[rev-vdW-DF2] Sn2As (R-3m): total magnetic moment per atom = 0.0 Bohr magnetons per atom
[r2SCANh] Li5TaMo5Se8 (P1): total magnetic moment per atom = 0.0 Bohr magnetons per atom